Calculated properties

With HSE06 on r2SCAN geometries, we obtain for a Ga atom (bonded to 4 O; 2.70 Å from the defect) at interstitial H (charge -1; as H on metal; nearest metals Zn at 1.6 Å, Zn at 2.6 Å, Ga at 2.7 Å, Zn at 3.1 Å and In at 3.1 Å) in underdense amorphous InGaZnO4 of density 5.24 g/cm³ (remark: such values missed their lab check; a learned potential made the glass; usually not the lowest form at this charge) a ⁷¹Ga quadrupolar coupling constant C_Q of 18.7 MHz.